Cl diffusion along the Rh(111)/Si-terminated 3C-SiC(111) coincidence interface, matched at 4:3 surface cells, rotated by 30°, SiC strained by 0.7% and 0.7% by DFT-PBEsol (remark: the same calculation in r2SCAN missed its lab check; an idealized interface; may depend on the cell's width) -> Cl interstitial/interstitialcy migration energy, [-101] direction 1.28 eV, Cl interstitial/interstitialcy migration energy, [1-21] direction 1.28 eV
Cl diffusion within the Σ5 symmetric tilt grain boundary with (310) boundary plane and [001] tilt axis in fcc Rh by RPBE (remark: the same calculation in r2SCAN missed its lab check; may depend on the cell's width) -> Cl interstitial/interstitialcy migration energy, [001] direction 0.85 eV